Formula	Symmetry	Case	Theory	Energy difference ΔE with respect to the R3 arrangement having 46% dissimilar-atom pairs [meV/atom]
Mg$_{2}$HfGeO$_{6}$	R3, rhombohedral	R3 configuration, 23% heteroatomic pairs	MACE-MPA-0 (machine-learned potential)	60.22